Computed values

yttrium ruthenium iridium phosphide (YRuIrP2) (space group I-4m2) was studied in r2SCAN, where its CIE L* equals 75, its CIE 1976 a* coordinate equals 3, its b* value equals 7 and its colour coordinate C* (CIELAB) equals 7.